First-principles data

Crystal; Space group; Case; Functional; Remark; Result; lab value
CoPd3; P4/mmm, No. 123; -; MEAM (force field); -; average volume per atom 14 Å³/atom; -
In3GaAs4; P-4m2; -; vdW-DF2; -; formation energy from the elements -0.2 eV atom⁻¹; -
In2Ga2AlN5; Imm2, No. 44; -; r2SCAN; -; "wavenumber of the lowest-lying optical phonon at the Brillouin zone centre (negative if imaginary) 93.16 cm-1; orientation-averaged phonon thermal conductivity at 300 K 46.76 W/mK; mean κ_lat of the monoisotopic crystal at T = 300 K 48.05 W/mK"; -
Ga7NP6; I-4m2, No. 119; -; LDA; doubtful: it includes the strain energy of another functional's geometry; formation energy from the elements -0.4 eV atom⁻¹; -
wurtzite InAs; P63mc; -1.6% uniaxial strain along [0001]; r2SCAN; -; "unit-cell edge length a 4.326 Å; c-axis length 6.970 Å; density 5.580 g/cm3; average nearest-neighbor distance ⟨dNN⟩ 2.632 Å; minimum first-shell coordination distance d_min of As 2.632 Å; maximum first-shell bond length around arsenic 2.639 Å"; "unstrained InAs (sphalerite, F-43m): density 5.66 g/cm³; unstrained InAs (wurtzite, P63mc): a = 4.274 Å"
LuInTa2O8; Cm, No. 8; -; LDA; -; calculated lowest direct band-gap energy E_dir 4.212 eV; -
8H-SiC; P6_3mc, No. 186; at 2.5 GPa; HSE06; -; calculated lowest direct band-gap energy E_dir 3.883 eV; SiC (3C, F-43m) at ambient pressure: smallest direct gap 5.8 eV (X5v-X1c critical point transition, assigned with band calculation, reflectivity)
Sc2AlN3; I4/mmm, No. 139; +1.5% uniaxial strain parallel to [001]; LDA; -; calculated energy band gap 0.2 eV; -